Calculated properties

## CdMg2O3 [Immm, No. 71], (010)-oriented surface, thickness t = 9.0 Å
PBE0@PBE results
calculated E_g (direct): 3.945 eV

## Li2TaSbO6 [R-3], (11-20) surface, 10.4 Å film
DFT-PBE results
calculated E_g (direct): 2.311 eV